First-principles data

formula & space group & system & functional & remark & result \\
\hline
w-AlN & - & O at an interstitial site (O$_{\mathrm{i}}$), net magnetization 0 μB (q = 0), 1 μB (q = -1) & DD-r²SCAN & one charge is never the lowest (negative U); such values missed their lab check & relaxation energy (charge 0, from the geometry of charge -1) 2.85 eV \\
Si-I & - & Zn-vacancy complex (Zn$_{\mathrm{Si}}$–V$_{\mathrm{Si}}$), overall spin moment 1 μB when the defect charge is -1, 2 μB when it is -2, metastable arrangement when it is -2 & DFT-r2SCAN & it has rearranged away from the named sites; the spin is unsure; one charge would lose its carrier to a band; from an extrapolated curve; such values missed their lab check & relaxation energy (charge -1, from the geometry of charge -2) 0.02 eV; Huang Rhys factor (charge -1, from the geometry of charge -2) 0.73 \\
HfO$_{2}$ & Pca2$_{1}$ & O self-interstitial (O$_{\mathrm{i}}$), net magnetization 0 μB (q = 0), 1 μB (q = -1) & DFT-HSE06 & a lower electronic state was found; one charge is never the lowest (negative U); from an extrapolated curve; such values missed their lab check & relaxation energy (charge -1, from the geometry of charge 0) 4.02 eV; Huang Rhys factor (charge -1, from the geometry of charge 0) 100 \\
wurtzite GaN & P6$_{3}$mc & S–Sn defect pair (S$_{\mathrm{N}}$–Sn$_{\mathrm{Ga}}$), overall spin moment 0 μB when the defect charge is +2, 1 μB when it is +1, metastable arrangement when it is +2 & DFT-HSE06 & the pair isn't bound at some charges; such values missed their lab check & relaxation energy (charge +2, from the geometry of charge +1) 0.88 eV; Huang Rhys factor (charge +2, from the geometry of charge +1) 32; effective phonon energy (charge +2, along the +2/+1 configuration coordinate) 24 meV; effective phonon energy (charge +1, along the +2/+1 configuration coordinate) 24 meV; emission width at 0 K (hole capture at charge +1) 0.42 eV \\
zinc-blende GaAs & - & Ir incorporated on the Ga sublattice (Ir$_{\mathrm{Ga}}$), net magnetization 1 μB (q = +1), 2 μB (q = 0) & DD-r²SCAN & the spin is unsure; such values missed their lab check & relaxation energy (charge +1, from the geometry of charge 0) 0.13 eV; Huang Rhys factor (charge +1, from the geometry of charge 0) 9.0; effective phonon energy (charge +1, along the +1/0 configuration coordinate) 13 meV; relaxation energy (charge 0, from the geometry of charge +1) 0.13 eV; Huang Rhys factor (charge 0, from the geometry of charge +1) 9.1; effective phonon energy (charge 0, along the +1/0 configuration coordinate) 14 meV \\
4H-SiC & P6$_{3}$mc & vanadium incorporated on the Si sublattice paired with the C vacancy, C(h) and Si(h) sites, total moment 1 μB at q = +2 and 2 μB at q = +1, metastable geometry at q = +2 & DFT-HSE06 & such values missed their lab check & relaxation energy (charge +2, from the geometry of charge +1) 0.35 eV; Huang Rhys factor (charge +2, from the geometry of charge +1) 6.1; effective phonon energy (charge +2, along the +2/+1 configuration coordinate) 48 meV; relaxation energy (charge +1, from the geometry of charge +2) 0.36 eV; Huang Rhys factor (charge +1, from the geometry of charge +2) 6.3; effective phonon energy (charge +1, along the +2/+1 configuration coordinate) 48 meV \\
α-quartz SiO$_{2}$ & - & S–Sn defect pair (S$_{\mathrm{O}}$–Sn$_{\mathrm{Si}}$), overall spin moment 1 μB when the defect charge is +3, 0 μB when it is +2, metastable arrangement when it is +3 & DFT-r2SCAN & it has rearranged away from the named sites; one charge is never the lowest (negative U); an unsure charge correction; one charge would lose its carrier to a band; from an extrapolated curve; such values missed their lab check & relaxation energy (charge +3, from the geometry of charge +2) 0.93 eV; Huang Rhys factor (charge +3, from the geometry of charge +2) 31 \\
anatase TiO$_{2}$ & - & vanadium incorporated on the Ti sublattice, net magnetization 1 μB (q = +2), 0 μB (q = +1) & DD-r²SCAN & the same atoms are lower as another defect; from an extrapolated curve; such values missed their lab check & relaxation energy (charge +2, from the geometry of charge +1) 1.22 eV; Huang Rhys factor (charge +2, from the geometry of charge +1) 28 \\
C & Fd$\bar{3}$m & Si–H defect pair (Si$_{\mathrm{C}}$–H$_{\mathrm{i}}$), overall spin moment 0 μB when the defect charge is +1, 1 μB when it is 0, metastable arrangement when it is +1 & DD-r²SCAN & the pair isn't bound at some charges; such values missed their lab check & relaxation energy (charge +1, from the geometry of charge 0) 0.60 eV; relaxation energy (charge 0, from the geometry of charge +1) 2.28 eV \\
hexagonal BN & - & B vacancy (V$_{\mathrm{B}}$), net magnetization 1 μB (q = 0), 2 μB (q = -1) & DFT-HSE06 & may be a broken-symmetry spin state; such values missed their lab check & relaxation energy (charge 0, from the geometry of charge -1) 0.44 eV; Huang Rhys factor (charge 0, from the geometry of charge -1) 5.6; effective phonon energy (charge 0, along the 0/-1 configuration coordinate) 65 meV; relaxation energy (charge -1, from the geometry of charge 0) 0.44 eV; Huang Rhys factor (charge -1, from the geometry of charge 0) 5.6; effective phonon energy (charge -1, along the 0/-1 configuration coordinate) 65 meV \\
tetragonal SrTiO$_{3}$ & - & Ru incorporated on the Ti sublattice (Ru$_{\mathrm{Ti}}$), net magnetization 2 μB (q = +2), 3 μB (q = +1) & HISS & depends on the cell's size; may include a distortion of the host itself; such values missed their lab check & relaxation energy (charge +2, from the geometry of charge +1) 0.86 eV; Huang Rhys factor (charge +2, from the geometry of charge +1) 16; effective phonon energy (charge +2, along the +2/+1 configuration coordinate) 45 meV; relaxation energy (charge +1, from the geometry of charge +2) 0.93 eV; Huang Rhys factor (charge +1, from the geometry of charge +2) 17; effective phonon energy (charge +1, along the +2/+1 configuration coordinate) 46 meV \\
ordered Hf$_{0.5}$Zr$_{0.5}$O$_{2}$ & Pc & Rh incorporated on the Hf sublattice (Rh$_{\mathrm{Hf}}$), net magnetization 2 μB (q = +1), 1 μB (q = 0) & DD-r²SCAN & such values missed their lab check & relaxation energy (charge +1, from the geometry of charge 0) 0.95 eV; Huang Rhys factor (charge +1, from the geometry of charge 0) 26; effective phonon energy (charge +1, along the +1/0 configuration coordinate) 29 meV; relaxation energy (charge 0, from the geometry of charge +1) 1.02 eV; Huang Rhys factor (charge 0, from the geometry of charge +1) 29; effective phonon energy (charge 0, along the +1/0 configuration coordinate) 29 meV \\
periclase (MgO) & - & Re incorporated on the Mg sublattice (Re$_{\mathrm{Mg}}$), net magnetization 2 μB (q = +1), 1 μB (q = 0) & DD-r²SCAN & such values missed their lab check & relaxation energy (charge +1, from the geometry of charge 0) 1.29 eV; Huang Rhys factor (charge +1, from the geometry of charge 0) 16; effective phonon energy (charge +1, along the +1/0 configuration coordinate) 79 meV; relaxation energy (charge 0, from the geometry of charge +1) 1.27 eV; Huang Rhys factor (charge 0, from the geometry of charge +1) 16; effective phonon energy (charge 0, along the +1/0 configuration coordinate) 77 meV \\